DFT results

Q: What does PBEsol give for neutral gallium on the titanium site in GaTi₂ (I4/mmm, No. 139) (supercell size: 27 atoms, chemical potential limit: Ga-rich)?
A: The formation energy is -0.68 eV.